Computed values

1. orthorhombic Cd$_{9}$Ga$_{4}$Te$_{11}$(010) in Pmm2: r2SCAN+rVV10 surface energy per unit area 0.38 J/m^2